First-principles data

We ran PBEsol on the (100) facet of Nb2Si [I4/mcm] (film 12.3 angstroms in thickness) and found that its vacuum work function is 3.8 eV.